First-principles data

When oxygen interstitial close to the amorphous SiO$_2$/amorphous InGaZnO$_4$ interface (4.7 Å into amorphous InGaZnO$_4$ from interface 1, bonded to 1 Ga + 1 In + 1 O at charge +2 and to 2 Ga + 2 In at charge -2) is calculated with HSE06 (remark: one site in one model; a metastable level; the glass itself may hold the carrier; the defect moves or rebonds away from this site; its depth differs with its charge; this method missed its lab check), the transition level above valence band of amorphous InGaZnO4 (+1/0) is 0.86 eV, the transition level below conduction band of amorphous InGaZnO4 (+1/0) is 1.76 eV, the transition level above valence band of amorphous SiO2 (+1/0) is 1.22 eV and the transition level below conduction band of amorphous SiO2 (+1/0) is 6.26 eV. We ran ωB97X-D3(BJ) on an intermediate formed en route from PtCl2(CO)2 and SiHCl3 to Pt(SiCl3)Cl(CO)2 and HCl in the gas phase (2S+1 = 1, sole reacting bonds present: Pt–Cl (reactant side), Pt–Si (product side)) and found that its entropy at 298 K and 1 bar relative to the separated reactants is -164.3 J/(mol K), its Pt-H distance (additional bond between the two reactants) is 1.55 Å, its Pt-H Mayer bond order (additional bond between the two reactants) is 0.80, its Cl-Si distance (additional bond between the two reactants) is 4.76 Å, its Cl-Si Mayer bond order (additional bond between the two reactants) is 0.17 and its total Hirshfeld charge on the first reactant's atoms is 0.09 e.